Simulation summary

At the DFT-PBEsol level, anti-site disordering in AlZr3 (Pm-3m) (degree of long-range order η = 0.74, 1 for perfect order, 0 for a random alloy) shows a shortest Al–Al distance of 2.90 Å, a smallest separation between any aluminum atom and its nearest zirconium neighbour of 2.89 Å and a shortest Zr–Zr distance of 2.92 Å.